First-principles data

* amorphous SiO2 surface with an OH density of 4.1 nm⁻², etch step (*O)3Si(OH) + COF2(g) → (*O)3SiF + COF(OH)(g) (COF2 replacing OH), at a site where one Si atom starts bonded to O at 1.59, O at 1.61, O at 1.64, O at 1.65 Å, 1.45 nm² cell: transition-state theory on r2SCAN+rVV10 (remark: this method missed its lab check on barriers; one patch of a glass that a learned potential made; one site of one small amorphous model; the surface is metastable, as it has a lower form) base-10 logarithm of the forward rate per unoccupied site in s⁻¹, from the gas at 1 Torr, 25 °C -13.6, base-10 logarithm of the forward rate per unoccupied site in s⁻¹, from the gas at 1 Torr, 250 °C -7.7, base-10 logarithm of the forward rate per unoccupied site in s⁻¹, from the gas at 1 Torr, 600 °C -4.5, common logarithm of the elementary-step rate constant in s⁻¹ at 25 °C, referenced to the adsorbed state -10.2, common logarithm of the elementary-step rate constant in s⁻¹ at 250 °C, referenced to the adsorbed state -1.1, common logarithm of the elementary-step rate constant in s⁻¹ at 600 °C, referenced to the adsorbed state 3.7
* amorphous 1:3:2 indium-gallium-zinc oxide, O atom (bonded to 1 Ga and 3 Zn; 2.98 Å from the defect) at an O vacancy holding two H (charge +2; as one H on metal and a hydroxyl; the missing O was bonded to 1 In, 1 Ga and 2 Zn; nearest metals Ga at 1.7 Å, Zn at 2.1 Å, Zn at 2.3 Å, In at 2.8 Å and Ga at 3.5 Å): r2SCAN (remark: such values missed their lab check; a learned potential made the glass) NQCC C_Q for ¹⁷O 2.87 MHz, η (EFG) 0.49
* La(OH) + O channel of gas-phase LaO(OH) dissociation: PBE0-D3(BJ)//ωB97X-D3(BJ) (remark: not checked against measurements) bond dissociation energy (BDE) at 0 K 7.07 eV
* oxygen–sulfur neutral-atom pair in isolation, lowest electronic state found, relative to the separate atoms: scalar-relativistic CCSD(T) (remark: not checked against measurements) energy relative to the separated atoms at R = 0.8 Å 66.29 eV, energy relative to the separated atoms at R = 0.9 Å 33.02 eV, energy relative to the separated atoms at R = 1 Å 14.34 eV, energy relative to the separated atoms at R = 1.1 Å 4.091 eV, energy relative to the separated atoms at R = 1.2 Å -1.333 eV, energy relative to the separated atoms at R = 1.3 Å -3.993 eV
* protonolysis reaction SiCl4(g) + N2H4(g) → SiCl3NHNH2(g) + HCl(g): PW6B95-D3(BJ)//ωB97X-D3(BJ) ΔH_rxn at 298 K 13.0 kJ mol⁻¹
* silicon (space group Fd-3m) substitutionally doped with gallium to 2.3×10²⁰ atoms/cm³ (0.463 atomic percent), periodic array of neutral dopants, at the undoped r2SCAN lattice, no spin-orbit coupling: TASK on r2SCAN geometries (remark: not checked against measurements) hole–dopant scattering potential (rms matrix element × cell volume) for states 0.39 Å⁻¹ apart and 0.12 eV from the band edge 120 eV Å³
* gas-phase reaction Ta(NtBu)(NEt2)3 → Ta(NtBu)(NEt2)2 + NEt2: PBE0-D3(BJ) Ta-L bond length in the reactant (L = leaving ligand, bound through N) 2.004 Å, Σ(Wiberg-Mayer bond orders) to the leaving ligand 0.91, relaxed stretching force constant of the bond being broken 311 N/m, q_Bader(leaving ligand) in the reactant -0.56 e, electronic dissociation energy to unrelaxed fragments 413 kJ mol⁻¹
* wurtzite AlN (P63mc), Ru on Al's site, net spin 0 μB at charge +1 and 1 μB at charge 0: r2SCAN (remark: this method missed its lab check) trap level Et − Ev (+1/0) 2.31 eV, trap depth Ec − Et (+1/0) 2.60 eV
* clean Cu(100) single-crystal surface, ordered monolayer of the thiol C6H6S (R-SH → RS* + ½ H2, R = phenyl), 3.94 molecules per nm², 2 per cell: rev-vdW-DF2 (remark: not checked against measurements) work function of the bare surface 4.82 eV
* V_O in a-InGaZnO4 (cooling rate 270 K/ps), mean over sites: DD-PBE0 + transition-state theory with r2SCAN prefactors (remark: a learned potential made the glass; not checked against measurements) common logarithm of the vacancy jump frequency in s⁻¹ over the lowest barrier, charge state +2, at 100 °C 3.2, common logarithm of the vacancy jump frequency in s⁻¹ over the lowest barrier, charge state +2, at 250 °C 6.0, common logarithm of the vacancy jump frequency in s⁻¹ over the lowest barrier, charge state +2, at 400 °C 7.5
* Ti on an outer site of S in free-standing monolayer TiS3: HSE06 (remark: such sites, shapes and spins missed their lab check) net spin polarization N_↑ − N_↓ in the +2 charge state 2 μ_B, net spin polarization N_↑ − N_↓ in the 0 charge state 2 μ_B
* zinc blende Al0.75Sc0.25N with P on 8.33% of the anion sites, stress-free, one quasi-random Al36Sc12P4N44 cell: HSE06 on r2SCAN+rVV10 geometries (remark: this method missed its lab check) theoretical band-gap energy (counting any defect levels) 2.68 eV
* dimer-reconstructed Si(100)-(2×1) surface with each dimer atom capped by one H, etch step (*Si)2SiCl2 + Cl(g) → (*Si)SiCl3 + *Si• (Cl• breaking the Si-Si back bond; once the site has reacted with 1 HCl), 1.18 nm² cell: rev-vdW-DF2//r2SCAN+rVV10 (remark: not checked against measurements; the radical is already chemically bound; without the halogen atom's spin-orbit coupling) adsorption energy of the unreacted molecule (negative = exothermic) -1.57 eV
* amorphous Al2O3 with 7.2 OH per nm², reaction O-H* + Mo(PhEt)2 → O-Mo(PhEt)(PhEt·H)* (Mo(PhEt)2 = bis(ethylbenzene)molybdenum), 2.22 nm² cell: r2SCAN+rVV10 (remark: this method missed its lab check on barriers; a lower path may exist; one patch of a glass that a learned potential made; other bonds change too; the slab has a lower form) activation barrier from the adsorbed state 1.41 eV, transition-state energy referenced to the reactants at infinite separation 0.27 eV
* Ruddlesden-Popper Sr4Ti3O10, (001) film at +0.5% biaxial strain, space group I4/mmm, the ideal Ruddlesden-Popper cell's axes a ≤ b: PBEsol on r2SCAN+rVV10 geometries (remark: not checked against measurements) mean Sr Born charge Z* parallel to a 2.46 e, ⟨Z*bb⟩ of Sr 2.46 e, mean Z*cc(Sr) 2.67 e, mean Ti Born charge Z* parallel to a 7.09 e, ⟨Z*bb⟩ of Ti 7.09 e, mean Z*cc(Ti) 6.26 e
* H-transfer step from adsorbed CH3CH2CH3 to the Ru(10-11) surface, CH3CH2CH3* → CH3CH2CH2* + H*: r2SCAN+rVV10//rev-vdW-DF2 (remark: not checked against measurements) ΔE of reaction with adsorbates at infinite separation -0.68 eV
* amorphous HfO2 surface with an OH density of 6.7 nm⁻², C6H6 adsorbed, 1.19 nm² cell: HSE06-D3(BJ)//r2SCAN+rVV10 (remark: not checked against measurements; one patch of a glass that a learned potential made) molecular ΔE_ads (negative for binding) -0.89 eV
* Hf at the Cu(111)/Ru(0001) coincidence interface, one solute atom per 0.72 nm², matched at 13:12 surface cells, rotated by 16.1°, Ru strained by -2.7% and -2.7%: PBEsol (remark: the same calculation in r2SCAN missed its lab check; an idealized interface, with no sites tried inside the Ru; the conductor would break within itself first) Rice-Wang change in work of separation per solute atom, solute on the Ru fracture surface (negative if embrittling) 0.30 eV
* titanium(III) nitride (No. 225), step edge parallel to [011] between (100) terraces, unreconstructed, one layer high, from the vicinal (5 -1 1) surface with terraces 7.4 Å wide, second lowest-energy edge termination in PBEsol at midway chemical potentials, whose least coordinated atom is Ti with 3 neighbours, with 0.5 fewer N atoms per period than the crystal and its terraces would have, mean over the N atoms with 5 neighbours within 2.53 Å: PBEsol displacement u⊥ from the bulk lattice site (normal to the vicinal plane, positive outwards) 0.06 Å, average change from bulk in the lengths of bonds to neighboring atoms -0.8 %
* calcium–manganese neutral-atom pair in isolation, lowest electronic state found, relative to the separate atoms: scalar-relativistic Hartree-Fock (remark: not checked against measurements) energy relative to the separated atoms at R = 1.1 Å 52.34 eV, energy relative to the separated atoms at R = 1.2 Å 36.73 eV, energy relative to the separated atoms at R = 1.3 Å 26.35 eV, energy relative to the separated atoms at R = 1.4 Å 19.56 eV, energy relative to the separated atoms at R = 1.5 Å 15.06 eV, energy relative to the separated atoms at R = 1.6 Å 11.94 eV
* amorphous Ta2O5 surface with an OH density of 4.7 nm⁻², reaction [C6H5N]H* + Ru(EtCp)2 → [C6H5N]Ru(EtCp)* + EtCpH (Ru(EtCp)2 = bis(ethylcyclopentadienyl)ruthenium) at a full inhibitor layer of aniline (bound by aniline + OH* → C6H6N* + H2O; 3.9 per nm²), less one molecule per cell,, 1.27 nm² cell, gas at 10 Pa: transition-state theory on ωB97M-V//r2SCAN+rVV10 (remark: not checked against measurements; crowded by its periodic images; one patch of a glass that a learned potential made; the slab has a lower form; with estimated vibrations) log10 of the net turnover frequency in s⁻¹ at 150 °C, neglecting competing reactions -28.7, log10 of the net turnover frequency in s⁻¹ at 250 °C, neglecting competing reactions -23.7, log10 of the net turnover frequency in s⁻¹ at 350 °C, neglecting competing reactions -20.3
* (001)-oriented monoclinic HfO2 on amorphous SiO2, O atom (bonded to 1 H at 0.98 Å and 3 Hf at 2.13 to 2.55 Å; bonded to the added H; 3.1 Å into the monoclinic HfO2 from the interface) at an O vacancy with added 2 H (charge +4; 1.6 Å into the monoclinic HfO2 from the interface) in a stack: HSE06 ΔSCF (remark: atoms' shifts narrowly missed their lab check; one small model of the interface; the passivant doesn't stay bonded at the defect) ΔBE of O 1s (reference: mean line inside monoclinic HfO2, defect absent) 3.58 eV
* Al in place of one Cu atom 1.0 Å below the Al-terminated θ-CuAl2(001) surface: r2SCAN+rVV10 on rescaled rev-vdW-DF2 geometries (remark: the same calculation in rev-vdW-DF2 missed its lab check on pure metals; run without spin, though it may be magnetic) Al-for-Cu substitution energy vs. solid aluminum and copper 0.80 eV, seg. energy (ref. like site at depth 3.5 Å, negative favors this site) -0.20 eV
* bixbyite diindium trioxide, In monovacancy (VIn), in its lowest form at each charge: DD-r2SCAN (remark: not checked against measurements) relaxation volume of the defect with charge 0 2.6 Å3
* ordered Hf0.5Zr0.5O2 (No. 2), substitutional Cu on the Hf site (CuHf), an ordered alloy: DD-RSH-CAM (remark: less sure for a partly filled d or f shell; the carriers may be the host's own; a charge may not be stable; this method missed its lab check) trap level Et − Ev (+3/+1) 1.22 eV, trap depth Ec − Et (+3/+1) 5.30 eV
* chlorine interstitial (Cl_i) in a-In-Ga-Zn-O with In:Ga:Zn = 2:2:1, charge -1, as a chloride ion, with Cl bonded to In at 2.60 Å, In at 2.61 Å, In at 2.65 Å, In at 2.86 Å: r2SCAN (remark: a learned potential made the glass) highest harmonic vibrational frequency of the defect atoms (host fixed) 277 cm⁻¹, Bader effective charge of that Cl -0.66 e
* amorphous AlF3, reaction Al(acac)2* + F* + Hacac(g) → Al(acac)3* + HF(g) at a top Al atom (originally bonded to 5 F), 1.39 nm² cell: r2SCAN+rVV10 (remark: not checked against measurements; a state may be metastable; crowded by its periodic images; one site of one small amorphous model) reaction energy of the ligand uptake step 0.77 eV
* gaseous Rh(PF3)⁺, triplet, cation of: (trifluorophosphine)rhodium: ωB97X-D3(BJ) distance between the rhodium and phosphorus atoms 2.253 Å
* brookite TiO2(210) (Pbca, free-standing slab, 2 cation layers), indexed on a 9.2 × 5.4 × 5.1 Å cell, bare: r2SCAN+rVV10 (remark: not checked against measurements) mean d(M–O_2c) at the surface 1.82 Å, mean QTAIM charge of surface O with 2 nearest-neighbour cations -1.02 e, mean d(M–O_3c) at the surface 1.95 Å, mean QTAIM charge of surface O with 3 nearest-neighbour cations -1.21 e
* Mg atom inserted into amorphous Si3N4, mean over cells' lowest sites: r2SCAN (remark: not checked against measurements; a learned potential made the glass; the guest binds to a flaw of the glass in some cells; a charge between them is left out, as it didn't stay on the guest) trap level Et − Ev (+2/0) 1.30 eV
* gas-phase reaction Zn(dmp)2 → Zn(dmp) + dmp, dmp: 3-dimethylaminopropyl: a collision-limit estimate on ωB97M(2)//PBE0-D3(BJ) (remark: not checked against measurements) maximum possible log10 k∞ at 200 °C, k∞ in s⁻¹ -15.0, maximum possible log10 k∞ at 300 °C, k∞ in s⁻¹ -8.5, maximum possible log10 k∞ at 400 °C, k∞ in s⁻¹ -3.9
* Ir(hfac)(CO)* → Ir(CO)* + hfac* on the Ir(111) surface, hfac: hexafluoroacetylacetonate: optB88-vdW//rev-vdW-DF2 (remark: this method puts whole depositions too far uphill) ΔE of reaction with adsorbates at infinite separation 0.35 eV